Simulation summary

ThCr2Si2-type Ir$_{2}$LuSi$_{2}$; r2SCAN; density 12.78 g/cm3; decomposition energy ΔE$_{d}$ (compound minus competing phases) -76 meV per atom; cohesive energy 6.71 eV per atom; density of states at the Fermi level 0.33 per eV per atom
stannous chlorofluoride in P4/nmm, tetragonal; r2SCAN+rVV10 (remark: without LO-TO splitting); ω$_{max}$(Γ) 291 cm⁻¹
CdAgCa in Pnma, orthorhombic; r2SCAN; solar absorptance α$_{s}$ (flat surface) 27 %; −Re(ε)/Im(ε) at a wavelength of 350 nm 0.76; 350 nm reflectivity 51 %; visible light transmission (VLT) at 10 nm film thickness 32 %; polarization contrast in reflectance at 350 nm 11 points
Sn$_{2}$Cs$_{2}$S$_{5}$ in C2/c, monoclinic; HSE06; computed bandgap energy 2.98 eV
nevskite (bismuth monoselenide); r2SCAN+rVV10; computed bandgap energy 0.00 eV
ordered K$_{0.25}$Na$_{0.75}$Cl in Pm-3m, cubic; r2SCAN+rVV10; mean atomic volume 24.3 Å³/atom
In4Te3 in Pnnm; r2SCAN+rVV10 with independent particles and HSE06's gap, where absorption reaches 1 per μm; photon energy at which the absorption coefficient reaches 1 μm⁻¹ 0.51 eV
Cr$_{3}$Tl$_{2}$RbO$_{12}$ in P-3, trigonal; r2SCAN+rVV10; net spin moment 0.00 μB/atom